Computed values

[LAK] K4Na4SOSe2 [I4mm, tetragonal] (remark: doubtful: the cell and its end members may not have kept one structure): E_mix (ref. K2Na2SSe and K2Na2OSe, both P4mm) = 0.849 meV per atom